Simulation summary

Within GGA-PBEsol, Pb₄Cd₂Se₃STe₂ (Cm) is found to have a Hill-averaged shear modulus G_H of 21.44 GPa, a Young's modulus E in the Hill approximation of 57.00 GPa, a largest normal-mode wavenumber at the simulation cell's Brillouin-zone center of 179.6 cm⁻¹, an enthalpy of mixing ΔH_mix from the P3m1 end members Pb₂CdSe₂Te and Pb₂CdS₂Te of 3.913 meV per atom, a Poisson's ratio (Voigt–Reuss–Hill average) of 0.330 and a longitudinal wave velocity of the polycrystalline aggregate of 3.251 km/s.
Within GGA-PBEsol, NaBeN (P63/mmc) is found to have a Hill-averaged shear modulus G_H of 80.10 GPa, a Young's modulus E in the Hill approximation of 190.6 GPa, a C11 of 321.7 GPa, a C12 of 73.38 GPa and a C13 of 14.11 GPa.
Within GGA-PBEsol, YScIn2N4 (C2/m) is found to have a Hill-averaged shear modulus G_H of 96.07 GPa, a Young's modulus E in the Hill approximation of 244.9 GPa, a Poisson's ratio (Voigt–Reuss–Hill average) of 0.275, a longitudinal wave velocity of the polycrystalline aggregate of 6.699 km/s and a speed of sound (shear waves, polycrystal) of 3.733 km/s.
Within PET-OMat-S (machine-learned potential), MgTiCuIn (P4mm) is found to have a Hill-averaged shear modulus G_H of 39.67 GPa, a Young's modulus E in the Hill approximation of 101.3 GPa, a C11 of 120.2 GPa, a C12 of 56.55 GPa, a C13 of 53.17 GPa and a C33 of 115.2 GPa.
Within PET-OMAD-S (machine-learned potential), Ru₄RhAl₅ (P4/m) is found to have a Hill-averaged shear modulus G_H of 103.9 GPa, a Young's modulus E in the Hill approximation of 266.0 GPa, a C11 of 336.2 GPa, a C12 of 121.8 GPa, a C13 of 147.3 GPa and a C33 of 311.9 GPa.
VAu₃ (P4/nmm) was studied in MACE-MPA-0 (machine-learned potential) (remark: doubtful: it relaxed to a cell whose proportions differ from the given one's by over 8%), where its Hill-averaged shear modulus G_H equals 22.47 GPa, its Young's modulus E in the Hill approximation equals 63.86 GPa, its C11 equals 139.5 GPa, its C12 equals 133.4 GPa, its C13 equals 131.2 GPa and its C33 equals 143.3 GPa.
Al4PAs3 (Pmm2) was studied in GFN1-xTB (tight binding), where its Hill-averaged shear modulus G_H equals 30.53 GPa, its Young's modulus E in the Hill approximation equals 79.71 GPa, its Poisson's ratio (Voigt–Reuss–Hill average) equals 0.305, its hardness (Vickers, empirical estimate) equals 4.610 GPa, its longitudinal wave velocity of the polycrystalline aggregate equals 5.578 km/s and its speed of sound (shear waves, polycrystal) equals 2.952 km/s.
Within GGA-PBEsol, InAl4P2N3 (R3m) is found to have a Hill-averaged shear modulus G_H of 51.68 GPa, a Young's modulus E in the Hill approximation of 135.5 GPa, a C11 of 191.1 GPa, a C12 of 78.36 GPa, a C13 of 69.76 GPa and a C33 of 267.8 GPa.
Mg₄SbAs₇ (P1) was studied in PET-OMat-S (machine-learned potential), where its Hill-averaged shear modulus G_H equals 17.74 GPa, its Young's modulus E in the Hill approximation equals 46.42 GPa, its largest normal-mode wavenumber at the simulation cell's Brillouin-zone center equals 295.3 cm⁻¹, its enthalpy of mixing ΔH_mix from the Pna21 end members MgSb₂ and MgAs₂ equals 8.357 meV per atom, its Poisson's ratio (Voigt–Reuss–Hill average) equals 0.308 and its longitudinal wave velocity of the polycrystalline aggregate equals 4.219 km/s.
Within EAM (force field), Zr₂PdCu₃Al₂ (P3m1) is found to have a Hill-averaged shear modulus G_H of 13.07 GPa, a Young's modulus E in the Hill approximation of 37.62 GPa, a C11 of 114.6 GPa, a C12 of 109.6 GPa, a C13 of 79.48 GPa and a C33 of 173.7 GPa.
Ba₂Al₃Ag (R-3m) was studied in SevenNet-l3i5 (machine-learned potential), where its Hill-averaged shear modulus G_H equals 15.99 GPa, its Young's modulus E in the Hill approximation equals 42.52 GPa, its C11 equals 66.74 GPa, its C12 equals 34.46 GPa, its C13 equals 28.65 GPa and its C33 equals 58.86 GPa.
Within MACE-MPA-0 (machine-learned potential), TiAuB (P-3m1) is found to have a Hill-averaged shear modulus G_H of 32.06 GPa, a Young's modulus E in the Hill approximation of 84.73 GPa, a C11 of 220.6 GPa, a C12 of 71.76 GPa, a C13 of 37.88 GPa and a C33 of 78.61 GPa.
La₂Cu₂GeSn (P-6m2) was studied in SevenNet-l3i5 (machine-learned potential), where its Hill-averaged shear modulus G_H equals 23.88 GPa, its Young's modulus E in the Hill approximation equals 63.76 GPa, its C11 equals 117.5 GPa, its C12 equals 63.41 GPa, its C13 equals 50.20 GPa and its C33 equals 62.06 GPa.
Within GFN1-xTB (tight binding), Al₄NP₃ (Amm2) is found to have a Hill-averaged shear modulus G_H of 33.78 GPa, a Young's modulus E in the Hill approximation of 87.62 GPa, a Poisson's ratio (Voigt–Reuss–Hill average) of 0.297, a hardness (Vickers, empirical estimate) of 5.101 GPa, a longitudinal wave velocity of the polycrystalline aggregate of 7.126 km/s and a speed of sound (shear waves, polycrystal) of 3.829 km/s.
Sn₄SiGe₅ (Imm2) was studied in SevenNet-l3i5 (machine-learned potential), where its Hill-averaged shear modulus G_H equals 17.48 GPa, its Young's modulus E in the Hill approximation equals 47.67 GPa, its largest normal-mode wavenumber at the simulation cell's Brillouin-zone center equals 321.8 cm⁻¹, its enthalpy of mixing ΔH_mix from the Imm2 end members Sn₂Si₃ and Sn₂Ge₃ equals -12.90 meV per atom, its Poisson's ratio (Voigt–Reuss–Hill average) equals 0.363 and its hardness (Vickers, empirical estimate) equals 2.640 GPa.
NaBeSb (P-6m2) was studied in GGA-PBEsol, where its Hill-averaged shear modulus G_H equals 19.59 GPa, its Young's modulus E in the Hill approximation equals 49.92 GPa, its C11 equals 124.8 GPa, its C12 equals 33.80 GPa, its C13 equals 3.33 GPa and its C33 equals 48.19 GPa.